First-principles data

Compound & Space group & Method & Mass density [g cm⁻³] & Energy relative to competing phases [meV atom⁻¹] & Cohesive energy [eV/atom] \\
\hline
GaSiO2(BO3) & P21/c & r2SCAN & 3.39 & 88 & 6.00 \\